r2SCAN gives a neutral calcium vacancy defect (Vac_Ca) in rhombohedral Ag4CaLaMg2 (space group R-3m) (32-atom supercell, referenced to the pure elements) a formation energy of 1.26 eV.
SevenNet-l3i5 (machine-learned potential) predicts that a neutral aluminum-on-iron antisite (Al_Fe) in cubic AlFe2Ge (space group Pm-3m) (32-atom supercell, referenced to the pure elements) has a formation energy of 1.63 eV.
PBEsol gives a neutral copper vacancy defect (Vac_Cu) (next to 2 Au and 10 Cu) in orthorhombic AuCu3 (space group Pmmm) (Au-rich limit, 32-atom supercell) a formation energy of 1.16 eV.
HSE06 predicts that a neutral gold vacancy defect (Vac_Au) (7-fold site) in orthorhombic Au3Sn3Sr (space group Pmmn) (28-atom supercell, referenced to the pure elements) (remark: doubtful: it includes the strain energy of another functional's geometry) has a formation energy of 0.88 eV.
r²SCAN+SOC predicts that a neutral tin vacancy defect (Vac_Sn) (site 2 of 3) in tetragonal InRh3Sn4Sr2 (space group P-4m2) (30-atom supercell, referenced to the pure elements) (remark: doubtful: it includes the strain energy of another functional's geometry) has a formation energy of 2.37 eV.
HSE06 predicts that a neutral Ir vacancy (next to 4 Cu and 8 Ir) in Ir3Cu (space group C2/m) (36-atom cell, Ir-rich) (remark: doubtful: it includes the strain energy of another functional's geometry) has a formation energy of 2.15 eV.
HSE06 gives a neutral palladium-on-platinum antisite (Pd_Pt) in tetragonal PdPtSc2 (space group P4/mmm) (32-atom supercell, referenced to the pure elements) (remark: doubtful: it includes the strain energy of another functional's geometry) a formation energy of 0.68 eV.
PET-OMAD-S (machine-learned potential) gives a neutral Al-on-Ag antisite (next to 9 Ag and 3 Al) in Ag3Al (space group C2/c) (32-atom cell, Ag-rich) a formation energy of 0.13 eV.